DFT results

compound  space group  system  experimental value  functional  remark  surface energy [J/m²]
monoclinic ZrO2  P21/c  (001) surface, 10.6 Å film  ZrO2 (monoclinic, P21/c): mean surface energy = 2.9 J/m² (surface enthalpy, hydrated surface, averaged over facets, calorimetry on nanoparticles)  DFT (PBEsol)  doubtful: it includes the strain energy of another functional's geometry  1.52
rock salt ZrN (001) surface  Fm-3m, cubic  15.9 Å film  -  DFT (LDA)  doubtful: it includes the strain energy of another functional's geometry  1.85
C1 Ge3 Si3 Sn1 (010) surface  Cm, monoclinic  3.8 Å film  -  PET-MAD-S 1.6 (machine-learned potential)  -  0.97
C40 NbSi2 (0001) surface  -  10.9 Å film  -  DFT (LDA)  doubtful: it includes the strain energy of another functional's geometry  2.63
TiO2(B)  -  (110) slab, 10.7 Å film  TiO2 (rutile, P42/mnm): mean surface energy = 2.2 J/m² (anhydrous surface)  revPBE  -  0.49
B1 Ni1 (001) surface  Cmcm, orthorhombic  7.4 Å film  -  DFT (PBE)  doubtful: it includes the strain energy of another functional's geometry  2.61
Ag  R-3m  (0001) surface, 14.2 Å film  Ag (Fm-3m): mean surface energy = 1.14 J/m²  PET-OMat-S (machine-learned potential)  -  0.69
NiCuAl3  P-3m1  (11-20) surface, 6.1 Å film  -  DFT (LDA)  doubtful: it includes the strain energy of another functional's geometry  1.67
Cd1 Sb2 (100) surface  Pna21, orthorhombic  11.3 Å film  -  DFT (PBE)  -  0.19
In1 K1 Te2 (101) surface  I4/mcm, tetragonal  5.7 Å film  -  PET-MAD-S 1.6 (machine-learned potential)  -  0.18
α-Ti (11-20) surface  -  4.4 Å film  Ti (P63/mmc): mean surface energy = 1.7 J/m²  PET-OMat-S (machine-learned potential)  -  1.75
Si2 Ta1 Ti1 (100) surface  Immm, orthorhombic  3.5 Å film  -  PET-OMat-S (machine-learned potential)  -  1.90
hexagonal close-packed Rh (11-20) surface  -  5.5 Å film  -  DFT (PBE)  -  2.48
Ce1 O3 Sr1 (11-20) surface  P3m1, trigonal  3.8 Å film  -  DFT (PBE)  doubtful: it includes the strain energy of another functional's geometry  0.68
Au3 Pd1 (100) surface  C2/m, monoclinic  4.7 Å film  -  EAM (force field)  -  1.03
zinc blende CdTe (110) surface  F-43m, cubic  7.0 Å film  -  PET-OMAD-S (machine-learned potential)  -  0.28
Nb3Te4  P63/m  (0001) surface, 3.7 Å film  -  DFT (r2SCAN)  doubtful: it includes the strain energy of another functional's geometry  0.43
As1 Br1 Cd2 (11-20) surface  P3m1, trigonal  4.5 Å film  -  PET-MAD-S 1.6 (machine-learned potential)  -  0.20
O4 Ru1 Ti1 (110) surface  I41md, tetragonal  9.3 Å film  -  DFT (PBE)  doubtful: it includes the strain energy of another functional's geometry  1.10
rock salt HfN (001) surface  -  11.3 Å film  -  DFT (PBEsol)  -  1.71
Cu2 La1 (11-20) surface  P6/mmm, hexagonal  10.7 Å film  -  DFT (PBE)  doubtful: it includes the strain energy of another functional's geometry  1.13
In3 Ni2 (0001) surface  P-3m1, trigonal  5.3 Å film  -  PW91  doubtful: it includes the strain energy of another functional's geometry  0.88
Ni3In2Sb2  C2/m  (001) surface, 14.9 Å film  -  DFT (r2SCAN)  -  0.66
Ge2 Ni2 Sr1 (100) surface  I4/mmm, tetragonal  4.2 Å film  -  PET-OMat-S (machine-learned potential)  -  0.89
tetragonal GeO2 (110) surface  -  12.5 Å film  -  AM05  doubtful: it includes the strain energy of another functional's geometry  0.91
Ag1 Al3 Cu2 O6 (100) surface  C2/m, monoclinic  12.9 Å film  -  DFT (PBEsol)  -  2.81
HfO2  P42/nmc  (100) surface, 8.9 Å film  -  DFT (PBEsol)  -  1.65
MnVO4  Cmmm  (100) surface, 12.7 Å film  -  SevenNet-l3i5 (machine-learned potential)  -  0.86
Ni (111) surface  Fm-3m, cubic  16.3 Å film  Ni (Fm-3m): mean surface energy = 2.28 J/m² (crystal-vapor)  WC  doubtful: it includes the strain energy of another functional's geometry  2.26
O5 Ta2 (010) surface  Cmmm, orthorhombic  13.1 Å film  -  DFT (PBEsol)  doubtful: it includes the strain energy of another functional's geometry  0.84
Au1 Cu1 Sn8 (100) surface  C222, orthorhombic  13.3 Å film  -  revPBE  doubtful: it includes the strain energy of another functional's geometry  0.53
Al2 C1 N1 Ti4 (10-10) surface  P-3m1, trigonal  13.0 Å film  -  DFT (PBE)  doubtful: it includes the strain energy of another functional's geometry  2.61